DFT results

formula  symmetry  case  functional  remark  result
MoRh4Pt4  I4/mmm  (100) surface, 4.1 Å film  r²SCAN+SOC  -  density of states within about 0.2 eV of the Fermi energy 1.568 states/eV per atom
U2AsN2  P-3m1  (11-20) surface, 3.8 Å film  DFT-LDA  -  density of states within about 0.2 eV of the Fermi energy 2.546 states/eV per atom; spin polarisation near the Fermi level 88.61 %; highest spin moment of any atom 1.039 μB
orthorhombic PtMo5Nb6  Immm, orthorhombic  (001) slab, 20.3 Å film  r2SCAN meta-GGA  -  density of states within about 0.2 eV of the Fermi energy 0.651 states/eV per atom
trigonal NiCoMo  P3m1, trigonal  -  rev-vdW-DF2+SOC  -  density of states within about 0.2 eV of the Fermi energy 1.153 states/eV per atom; highest spin moment of any atom 0.754 μB; magnitude of the largest atomic orbital magnetic moment 0.048 μB
trigonal Al4YMg  P-3m1, trigonal  (10-10) slab, 9.5 Å film  HSE06 hybrid DFT  -  density of states within about 0.2 eV of the Fermi energy 0.443 states/eV per atom
IrPd3As8  R-3  (0001) surface, 10.4 Å film  r2SCAN meta-GGA  -  density of states within about 0.2 eV of the Fermi energy 0.481 states/eV per atom
tetragonal ordered Mg0.8Zn0.2Y  P4/mmm, tetragonal  (110) slab, 10.3 Å film  HSE06 hybrid DFT  -  density of states within about 0.2 eV of the Fermi energy 1.018 states/eV per atom
cubic GaCo2Nb  Fm-3m, cubic  (110) slab, 4.2 Å film  GGA-PBEsol  -  density of states within about 0.2 eV of the Fermi energy 1.164 states/eV per atom; highest spin moment of any atom 0.000 μB
tetragonal MnCoCaGe2  I-4m2, tetragonal  (100) slab, 5.9 Å film  GGA-PBEsol  -  density of states within about 0.2 eV of the Fermi energy 0.687 states/eV per atom; highest spin moment of any atom 3.005 μB
trigonal Cu2RhMg3  P-3m1, trigonal  (10-10) slab, 3.8 Å film  HSE06 hybrid DFT  -  density of states within about 0.2 eV of the Fermi energy 0.344 states/eV per atom
orthorhombic PtCaGe  Imm2, orthorhombic  (100) slab, 8.6 Å film  r²SCAN+rVV10  -  density of states within about 0.2 eV of the Fermi energy 0.398 states/eV per atom
monoclinic AuPd5  C2/m, monoclinic  -  MVS  -  density of states within about 0.2 eV of the Fermi energy 1.766 states/eV per atom
AuNi  -  (001)-cut slab, about 14 Å thick, with Ag for the outermost Au  GGA-PBEsol  -  density of states within about 0.2 eV of the Fermi energy 1.021 states/eV per atom; spin polarisation near the Fermi level -56.06 %; highest spin moment of any atom 0.474 μB
monoclinic RuTi3Zr2N6  C2/m, monoclinic  (010) slab, 9.2 Å film  HSE06 hybrid DFT  -  density of states within about 0.2 eV of the Fermi energy 0.312 states/eV per atom
trigonal Al6Cu2CoRh  P3m1, trigonal  (11-20) slab, 8.1 Å film  GGA-PBEsol  doubtful  density of states within about 0.2 eV of the Fermi energy 0.472 states/eV per atom
tetragonal Co2Zr3Mg  P4/mmm, tetragonal  (101) slab, 5.9 Å film  r2SCAN meta-GGA  doubtful  density of states within about 0.2 eV of the Fermi energy 0.805 states/eV per atom
orthorhombic V2TiC2  Immm, orthorhombic  (010) slab, 6.0 Å film  HSE06 hybrid DFT  -  density of states within about 0.2 eV of the Fermi energy 0.419 states/eV per atom
trigonal In2Cu2AgNi  P3m1, trigonal  (11-20) slab, 4.4 Å film  HISS  doubtful  density of states within about 0.2 eV of the Fermi energy 0.273 states/eV per atom
tetragonal SnTi3C  P4/mbm, tetragonal  (100) slab, 8.9 Å film  DFT-LDA  -  density of states within about 0.2 eV of the Fermi energy 1.008 states/eV per atom
hexagonal InAg3  P6_3/mmc, hexagonal  -  SCAN+rVV10  -  density of states within about 0.2 eV of the Fermi energy 0.295 states/eV per atom
CaAg4ZnGa2  R-3m  (10-10) surface, 5.1 Å film  GGA-PBEsol  doubtful  density of states within about 0.2 eV of the Fermi energy 0.393 states/eV per atom
tetragonal ZrSc2YSb2  I4mm, tetragonal  (100) slab, 6.2 Å film  r²SCAN+SOC  -  density of states within about 0.2 eV of the Fermi energy 0.999 states/eV per atom
monoclinic PtHf2Ge2  C2/m, monoclinic  (010) slab, 4.0 Å film  HSE06 hybrid DFT  -  density of states within about 0.2 eV of the Fermi energy 0.437 states/eV per atom
hexagonal Al3ZnSc3Ge2  P-62m, hexagonal  (10-10) slab, 11.7 Å film  HISS  -  density of states within about 0.2 eV of the Fermi energy 0.228 states/eV per atom